## HgSe [Pnma]
LDA results
electron effective mass: 0.26 electron masses
observed: HgSe (zinc blende, F-43m): electron mass 0.03 m_e

## rock salt SrPo, (001)-oriented surface, slab thickness = 6.8 Å
HISS+SOC results
electron affinity: 2.27 eV